[DFT-r2SCAN] MgAg2SnTe4 (I-42m, #121): volume = 34 Å³ per atom
[DFT-PBEsol] Co2RuSi2 (I4/mmm, #139): volume = 12 Å³ per atom
[WC] MgB2C2 (Pnnm, #58), pressurized to 15 GPa: volume = 8 Å³ per atom
[DFT-r2SCAN] YInOSe2 (P4/nmm): volume = 21 Å³ per atom
[r²SCAN+rVV10] HfV2WO10 (P4): volume = 13 Å³ per atom
[DFT-HSE06] AgGeP (R3m): volume = 22 Å³ per atom
[BLYP] Pb2HgSn3Se6 (C2/m, #12): volume = 33 Å³ per atom
[DFT-HSE06] InScAlN3 (C2/m, #12): volume = 11 Å³ per atom
[GFN1-xTB (tight binding)] Mo2WSe6 (Cm, #8), pressurized to 1 GPa (remark: doubtful: it relaxed to a cell whose proportions differ from the given one's by over 8%): volume = 19 Å³ per atom
[DFT (LDA)] ZnMoN2 (P63/mmc, #194), under biaxial strain of +0.75% in the (10-10) plane: volume = 10 Å³ per atom
[vdW-DF3-opt2] H5NBr2 (Imm2, #44), pressurized to 6 GPa: volume = 12 Å³ per atom
[MACE-MPA-0 (machine-learned potential)] TaVCu6Zn4 (I4/mmm, #139), pressurized to 10 GPa: volume = 12 Å³ per atom
[DFT (LDA)] CsTiO6Cl (P312, #149), under biaxial strain of -1.2% in the (0001) plane: volume = 14 Å³ per atom
[DFT-PBEsol] LiSr2NSe (P4/mmm, #123): volume = 21 Å³ per atom
[r²SCAN+rVV10] CsBaBr3 (R-3c): volume = 45 Å³ per atom
[rev-vdW-DF2] BaSrPt2Ge6 (Amm2), -1% uniaxial strain along [001]: volume = 22 Å³ per atom
[HSEsol+SOC] Ca2SbN3 (C2/c, #15): volume = 15 Å³ per atom
[r²SCAN+rVV10+SOC] NaYIn2Br6 (R3, #146): volume = 33 Å³ per atom
[PET-MAD-S 1.6+D3(BJ) (machine-learned potential)] ordered AlP0.25As0.75 (P-4m2, #115), under biaxial strain of +3% in the (001) plane: volume = 23 Å³ per atom
[vdW-DF-cx] Mg2Ge2PBiAs2 (C2, #5): volume = 27 Å³ per atom
[DFT-r2SCAN] InGa2Zn (P4/mmm): volume = 20 Å³ per atom
[DFT-PBEsol] NiCuAl (Imma, #74): volume = 12 Å³ per atom
[DFT-r2SCAN] W3Ta (P4/mmm): volume = 16 Å³ per atom
[DFT-PBEsol] HfRu2Cd (P4/mmm): volume = 16 Å³ per atom
[DFT-r2SCAN] Hf3PbO8 (Immm), -2% biaxial strain in the (001) plane: volume = 13 Å³ per atom
[HISS] AlGe3C3N (Pm, #6): volume = 11 Å³ per atom
[DFT (LDA)] TiZn2Si (P4/mmm, #123), under biaxial strain of -1% in the (001) plane: volume = 13 Å³ per atom
[DFT-PBEsol] Sc2Zr2Cd (I4/mmm, #139): volume = 22 Å³ per atom
[r²SCAN+D3(BJ)] BaSrS2O8 (R-3): volume = 14 Å³ per atom
[HISS] TaNb2Cu6In3 (Cmmm, #65): volume = 16 Å³ per atom
[DFT-PBEsol] SrBi2Al2O7 (R32, #155): volume = 16 Å³ per atom
[HSE03] HfSiS4 (I41/amd, #141): volume = 21 Å³ per atom